First-principles data

## MoP [P-6m2], vacancy-assisted beryllium migration, P-site substitutional–vacancy pair, vacancy also on the P site
PBEsol on r²SCAN geometries results
remark: the same calculation in r2SCAN missed its lab check
activation energy of diffusion at a fixed vacancy concentration: 2.11 eV

## MoN [Pnma], vacancy-assisted rhodium migration, substituting for Mo, with an Mo vacancy partner, cell setting b < c < a
PBEsol on r²SCAN geometries results
remark: the same calculation in r2SCAN missed its lab check; the perfect host can distort, which makes this less sure
activation energy of diffusion at a fixed vacancy concentration: 2.72 eV